Computed values

1. amorphous InGaZnO4 cooled from the melt at 270 K/ps, Ga atom (bonded to 4 O; 3.24 Å from the defect) at an O vacancy (charge 0; the missing O was bonded to 2 In and 1 Zn; nearest metals Zn at 1.7 Å, In at 1.8 Å, In at 2.3 Å, Ga at 3.2 Å and Ga at 3.2 Å): DFT (r2SCAN) (remark: not checked against measurements; a learned potential made the glass; with the core hole its sign may differ) initial-state Ga 1s core-level binding energy shift relative to the Ga average in the defect-free film -0.02 eV, initial-state gallium 1s core-electron binding energy minus that of the same atom without the defect -0.01 eV